| Crystal | Space group | Theory | Formation energy [eV/atom] |
|---|---|---|---|
| monoclinic C₄H₇BrClNS₂ | Cc | PBEsol | -0.16 |
| Y4LaSb5 | I4/m | PBEsol | -1.20 |
| cubic Rb₃NiH₆ | Fm3̄m | BLYP | -0.11 |
| tetragonal Co₂AgNi | P4/mmm | SOGGA11 | 0.28 |